Calculated properties

| Formula | Space group | Case | Theory | Remark | Activation energy for Ni-vacancy-mediated diffusion at equilibrium under Ni-rich conditions, referenced to the most stable site [eV] | Q (V_Ni mechanism, equilibrium, Si-rich, from the most stable site) [eV] |
|---|---|---|---|---|---|---|
| dinickel silicide | Pnma, No. 62 | dissolved Fe, Δμi ≤ 0 and vacancy E_f ≥ 0 as the only bounds on the rich limits, no limits from other compounds | optB86b-vdW on r2SCAN geometries | the same calculation in r2SCAN missed its lab check | 2.74 | 1.60 |